Calculated properties

HSE06 gives F on O's site next to Li on Ga's site in beta-Ga2O3 (C2/m) (charge +2, spin 3/2, on the Ga site with 4 O at a mean 1.84 Å and the O site with 4 Ga at a mean 2.01 Å, about Cs symmetry, nucleus: Ga with 4 O at 1.82 to 1.89 Å, 3.55 Å from the atom with the most spin, mean of 2 alike) (remark: the ground state is unsure; the isotropic part lacks core polarization) a Fermi contact term for ⁶⁹Ga of -25.7 MHz and an axial hyperfine coupling constant b of ⁶⁹Ga (with A∥ = a + 2b) of 0.40 MHz.